| formula | space group | case | method | remark | result |
|---|---|---|---|---|---|
| hydroxylated (001) surface of anatase TiO₂ with 4.7 terminal OH groups per nm² | - | O atom (bonded to H and O, and to Ti of the surface) of intact adsorbed H2O2, adsorption density 0.78 nm⁻² | r²SCAN ΔSCF on r²SCAN+rVV10 geometries | not checked against measurements; the real surface's full reconstruction is left out; less sure, as electrons probably drifted into a level that the hole pulls down | O 1s binding energy shift relative to the O atom bonded to H and O in gas-phase H₂O₂ -0.64 eV; ΔEFS(O 1s) relative to O bonded to H and O in gas-phase H₂O₂ -2.28 eV |
| bare CoSi2(111), ending in a Si-Co-Si trilayer | - | C atom (bonded to 3 H and C; one of 2 alike) of intact adsorbed iPrOH, coverage 0.91 per nm² | r²SCAN ΔSCF on r²SCAN+rVV10 geometries | not checked against measurements | initial-state part of the C 1s shift (relative to C bonded to 3 H and C in gaseous iPrOH, a mean over 2 such atoms, after adding the adsorbate-free surface's work function) 1.73 eV |
| surface reaction SiCl₂F_ads → SiCl₂_ads + F_ads on C54-type TiSi₂(131) terminated by both Si and Ti atoms (axis convention a < b < c) | - | - | harmonic transition-state theory on r²SCAN+rVV10//rev-vdW-DF2 | the same calculation in rev-vdW-DF2 missed its lab check on barriers; no saddle, as the path falls straight to the products; further bonds break past the saddle | lg(k_fwd/s⁻¹) at 200 °C 12.0; lg(k_fwd/s⁻¹) at 300 °C 12.1; lg(k_fwd/s⁻¹) at 400 °C 12.2; base-10 logarithm of the per-site reverse rate constant in s⁻¹ at 300 °C and unit coverages 3.7 |
| third transition state in the aqueous cleavage of the Sc-O bond of Sc(OH)2(H2O)-OSi(OH)3 (a cluster model of a silicate of Sc) by H2O2 (keeping its O-O bond) | - | 3 further explicit waters, etchant at 1 mol/L, a path on which the metal first binds the new group; at this point: 2 H transfers | ωB97M-V/SMD//B3LYP-D4 | - | Wiberg bond order (WBO) of the scandium–oxygen bond to the leaving group 0.34; charge of the central Sc in Knizia's intrinsic atomic orbital scheme 1.36 e; IAO charge on the leaving O -0.94 e |
| amorphous Ga₂O₃ (a-Ga₂O₃) | - | O atom (bonded to 3 Ga; 3.87 Å from the defect) at interstitial H (charge +1; as a hydroxyl; nearest metals Ga at 2.4 Å, Ga at 2.7 Å, Ga at 3.1 Å, Ga at 3.3 Å and Ga at 3.3 Å) | DFT (r2SCAN) | such values missed their lab check; a learned potential made the glass | ¹⁷O quadrupole coupling C_Q (eQV_zz/h) 4.51 MHz; asymmetry parameter of the nuclear quadrupole interaction 0.71 |
| amorphous InGaZnO_x (In/Ga/Zn molar ratio 1/4/1) | - | O atom (bonded to 1 In, 1 Ga and 2 Zn; 3.49 Å from the defect) at an O vacancy (charge 0; the missing O was bonded to 2 Ga; nearest metals Ga at 1.7 Å, Ga at 1.7 Å, Zn at 2.7 Å, Ga at 2.9 Å and Zn at 3.1 Å) | DFT (r2SCAN) | such values missed their lab check; a learned potential made the glass | ¹⁷O quadrupole coupling C_Q (eQV_zz/h) -2.07 MHz; asymmetry parameter of the nuclear quadrupole interaction 0.72 |
| α-cristobalite SiO₂(101) with a single-silanol surface concentration of 4.9 × 10¹⁴ cm⁻² | - | reaction O-AlMe2* + H2O2 → O-AlMe(OOH)* + CH4 (co-reactant's ligand exchange; following O-H* + AlMe3 → O-AlMe2* + CH4; the grafted Al is bonded to one O and one OH of the surface), A_cell = 1.63 nm² | HSE06-D3(BJ)//r²SCAN+rVV10 with a CCSD(T) cluster correction | not checked against measurements | reactant adsorption energy (negative if bound) -0.78 eV; E_rxn (non-interacting reactants to non-interacting products) -1.30 eV; net energy change for adsorption plus surface reaction, starting from separated reactants and excluding product desorption -1.08 eV |
| addition reaction Ir(acac)(g) + CH₄(g) → IrH(acac)(CH₃)(g) | - | acac: acetylacetonate | r²SCAN-D4//ωB97X-D3(BJ) | the same calculation in ωB97M-V missed its lab check on transition metals' reaction enthalpies | ΔH of reaction at 298 K -152.4 kJ mol⁻¹ |
| 4H-SiC | P63mc | Mg on Si's site next to S on C's site, in its lowest form at each charge | DFT (r2SCAN) | not checked against measurements | ε(0/+) − Ev 0.24 eV; dε(+1/0)/dP, referenced to the VBM 1 meV/GPa; pressure derivative of the (+1/0) level depth below the conduction-band minimum 2 meV/GPa |
| GaP | F-43m | in shear on (111) along [11-2], other stresses relaxed | DFT (r2SCAN) | - | elastic strain energy per atom at a shear strain of 42% 328.2 meV/atom; elastic strain energy per atom at a shear strain of 45.5% 366.7 meV/atom; elastic strain energy per atom at a shear strain of 49% 403.6 meV/atom; elastic strain energy per atom at a shear strain of 52.5% 439.2 meV/atom |
| intermediate in the insertion reaction MoO₂Br₂ + SiHCl → MoO₂(SiHBrCl)Br in the gas phase | - | 2S+1 = 1, both reactant-side and product-side bonds present | ωB97X-D3(BJ) | - | relative entropy at 298 K and 1 bar (vs. separated reactants) -163.3 J/(mol K); Hirshfeld charge of the first reactant fragment -0.13 e |
| amorphous In-Ga-O with In:Ga = 1:5 | - | Ga atom (bonded to 4 O; 3.61 Å from the defect) at an O vacancy holding two H (charge 0; as two H on metals; the missing O was bonded to 1 In and 2 Ga; nearest metals Ga at 2.0 Å, In at 2.0 Å, Ga at 2.4 Å, Ga at 3.0 Å and Ga at 3.2 Å) | DFT (r2SCAN) | such values missed their lab check; a learned potential made the glass; the sign means little, as η is near 1 | quadrupole interaction constant C_Q of the ⁷¹Ga nucleus 16.6 MHz; asymmetry parameter of the nuclear quadrupole interaction 0.94 |
| added Mo atom in a-SiN:H (H content 20 at.%) | - | net charge 0, mean of the cells | r²SCAN+rVV10 on r²SCAN geometries | not checked against measurements; the glass is a bond-switching model; a lower path may be missing; the glass settles at the lowest site, which raises the barrier; may be too low, as a lower state was found | barrier to diffuse 10 Å from its lowest-energy site 3.35 eV |
| one Si atom on free-standing monolayer h-BN with a four-atom hole (one B and its three neighbours) | - | in the landing configuration | HSE06-D3(BJ) on r²SCAN+rVV10 geometries | bonds of the sheet break open | calculated Γ-point energy gap Eg in a supercell with 68 sheet atoms 2.71 eV |
| Σ9(221)[1-10] STGB in CsCl-type RuAl with W substituted for Al | - | solute coverage 1.25 atoms/nm² | DFT (r2SCAN) | not checked against measurements; the solute's site lies off the boundary plane | segregation energy relative to the equivalent site in bulk RuAl (negative if bound), most stable site 0.39 eV |
| amorphous Ga-Zn oxide (Ga:Zn = 1:5) | - | O vacancy holding one H (charge 0; as H on metal; the missing O was bonded to 5 Zn; nearest metals Zn at 2.0 Å, Zn at 2.2 Å, Zn at 2.2 Å, Zn at 2.4 Å and Zn at 2.4 Å) | hybrid DFT (HSE06) | not checked against measurements; a learned potential made the glass; it may ionize in a larger cell | E(q) − [E(q+1) + E(q−1)]/2 (positive means charge state q is never stable) 0.28 eV |
| bare RuO2(110) | - | ordered monolayer of the amine C18H39N (R-NH2 → RNH2*, R = octadecyl), 3.4 molecules per nm², 2 per cell | optB88-vdW on rev-vdW-DF2 geometries | not checked against measurements; r2SCAN+rVV10's magnetism here may be an artefact; without spin, though the layer may be magnetic | ΔE_rxn per molecule (vs uncoated surface + gas, negative if favourable) -4.04 eV |
| wurtzite GaN with Zn on 16.7% of the cation sites and Ti on 16.7% of the cation sites | - | (0001) film at -2% biaxial strain, one quasi-random Ga32Zn8Ti8N48 cell, uniform polarization reversal through the layered hexagonal structure | r²SCAN+rVV10 | - | volume per cation at the transition state 22.26 Å^3; c/a (TS) 1.652; calculated bandgap (at the transition state) 1.55 eV |
| baddeleyite (zirconia) | - | magnesium substituting for zirconium (Mg_Zr), total spin moment of 0 μB in the 0 charge state and 1 μB in the -1 charge state | hybrid DFT (HSE06) | one charge is never the lowest (negative U) | acceptor ionization energy (-/0) 1.74 eV; Ec − ε(-/0) 3.55 eV |
| SiMe3(NHSiMe3) adsorbed on Si(111), with one Cl on each top Si atom | - | adsorbed as the whole molecule, 0.87 per square nanometre | r²SCAN+rVV10 | - | net charge of the adsorbed species by Bader partitioning 0.01 e; adsorption-induced vacuum level shift 0.10 eV |
| β-Si₃N₄(0001) surface terminated with 6.0 NH₂ and 6.0 NH per nm² | - | band of the N-H stretch of hydrogen-bonded NH2 bonded to Hf and Si (one mode per cell) at the reacting site after the step N-HfCl2(NH2)* + NH3 → N-HfCl(NH2)2* + HCl (earlier: HfCl4 binds at N-H and loses Cl as HCl, then NH3 replaces the grafted group's Cl with NH2, releasing HCl), 1.5 nm² per periodic cell | rev-vdW-DF2 | the product may have lower forms | mean internuclear distance r of the bonds taking part in the stretch 1.048 Å |
| adsorbed Ir(PF₃)₄ on Ir(111) with preadsorbed N at 3.7 atoms/nm² | - | slab cell with a surface area of 1.61 nm² | optB88-vdW//rev-vdW-DF2 | the same calculation in rev-vdW-DF2 missed its lab check on clean surfaces; an adsorbed state may be short-lived; it binds differently on the clean surface | change in adsorption energy relative to the clean surface (positive = weaker binding) 0.21 eV |
| titanium aluminide (TiAl) | P4/mmm | (110) surface plane, L1₀, relaxed 1×1 slab of 16.9 Å, cleavage across a 1.41 Å interlayer gap, Al and Ti surfaces, Al-terminated surface: Ti site 1.29 Å under the surface atom | DFT (r2SCAN) | r2SCAN probably overstates the clean faces' magnetism | outward displacement from the ideal bulk position 0.03 Å; in-plane shift Δr∥ from the bulk lattice site 0.00 Å; Bader effective charge Q 0.78 e; shortest Ti-Al interatomic distance 2.786 Å; magnetic moment on the atom 0.06 Bohr magnetons |
| amorphous In-Ga-O with In:Ga = 2:1 | - | O atom (neighbours Ga at 1.91 Å (which has 5 O), In at 2.00 Å (5 O), In at 2.11 Å (6 O); 2.51 Å from the defect) at interstitial H (charge -1; as H on metal; nearest metals In at 1.8 Å, In at 1.9 Å, In at 2.9 Å, In at 3.0 Å and Ga at 3.7 Å) | HSE06 ΔSCF on r²SCAN geometries | not checked against measurements; a learned potential made the glass; usually not the lowest form at this charge; without the cell's charged background, about 0.2 eV higher per unit of positive charge | ΔBE(O 1s) relative to the O mean in the defect-free film -0.77 eV |
| cobalt (Co) | P6₃/mmc | [0001] step on the (10-10) surface, vicinal surface: (3-1-20), unreconstructed, step height: one layer, terrace width: 6.1 Å, terrace termination: short d12, edge termination: lowest PBEsol energy, min. CN: 7 (Co), reported site: Co with CN 10, r_cut = 2.92 Å | DFT-PBEsol | - | atomic shift from the bulk-truncated position perpendicular to the vicinal plane (positive toward the vacuum) 0.01 Å; average relative bond-length change Δd/d_bulk -0.6 %; εd − EF (occupied states only) -2.21 eV; magnetic moment on the atom 1.68 Bohr magnetons |
| F-covered Pd(111) at a coverage of 11.4 F atoms/nm², starting from the clean surface | - | removal of one surface atom as Pd(g), 0.79 nm² slab cell | RPBE//r²SCAN+rVV10 | not checked against measurements; a rebuilt layer, which a real surface needn't reach; an upper bound; its electronic state is in doubt; r2SCAN+rVV10's magnetism here may be an artefact | minimum removal energy over the sites sampled, any ligands coming from the surface 2.91 eV |
| C on Si's site with added H near the interface of nitrided SiO2 on the polar faces of 4H-SiC | - | 5.8 Å into the 4H-SiC from interface 1 (4H-SiC Si face (0001), SiO₂ nitrided) | hybrid DFT (HSE06) | one site in one model; not checked against measurements | passivation reaction energy Er w.r.t. H₂ molecules, with the Fermi energy at the centre of the 4H-SiC band gap (negative values exothermic) 0.21 eV |
| Ga-site Fe with added H close to the a-SiO₂/a-InGaZnO₄ interface | - | 2.6 Å into the a-InGaZnO₄ from interface 1 | DFT (r2SCAN) | one site in one model; not checked against measurements | H binding energy at fixed charge state q = +1 (free-atom reference, positive = bound) 4.22 eV; H binding energy at fixed charge state q = 0 (free-atom reference, positive = bound) 2.30 eV; H binding energy with EF at midgap of a-InGaZnO₄ (free-atom reference, positive = bound) 3.93 eV; H binding energy with EF at the conduction band edge of a-InGaZnO₄ (free-atom reference, positive = bound) 3.17 eV |
| Mo(110) surface with a 1/2 ML (2×1) oxygen overlayer in threefold sites | - | surface O atom (bonded to 3 Mo, and to Hf of the adsorbate; 0.1 Å above the adsorbate-free surface's top heavy atom; one of 2 alike) beside reacted Hf(NEtMe)4 (split into C9H24HfN3 (on Mo and O) and C3H8N (on Mo)), adsorption density 0.55 nm⁻² | r²SCAN on r²SCAN+rVV10 geometries | other products may be lower | ground-state Bader charge of O -1.21 e; q_Bader(O) with the core hole (hole charge included) -0.81 e; initial-state O 1s CLS range over like atoms (max − min) 0.28 eV |
| sapphire (alumina) | - | defect pair of carbon substituting for aluminum and silicon substituting for aluminum (C_Al–Si_Al), charge -1, C1 symmetry, local vibrational mode: the 3rd highest of 5 | HSE06 at r²SCAN's lattice | its lab check passed, but had no case like this | wave number within the harmonic approximation 1018 cm⁻¹ |
| amorphous Ga-Zn oxide (Ga:Zn = 2:1) | - | O atom (bonded to 1 Ga and 2 Zn; 2.94 Å from the defect) at an O vacancy (charge +2; the missing O was bonded to 2 Ga and 1 Zn; nearest metals Ga at 1.9 Å, Ga at 2.2 Å, Zn at 2.5 Å, Ga at 3.4 Å and Ga at 3.5 Å) | HSE06 on r²SCAN geometries | such values missed their lab check; a learned potential made the glass | ¹⁷O quadrupole coupling C_Q (eQV_zz/h) 5.47 MHz |
| alpha-NbO2 | I41/a | C on O's site, on the 16f site with 3 Nb neighbours at a mean 2.04 Å | DFT (r2SCAN) | - | Q_Bader(C), q = 0 -1.42 e; Q_Bader(C), q = -1 -1.41 e; Q_Bader(C), q = -2 -1.40 e |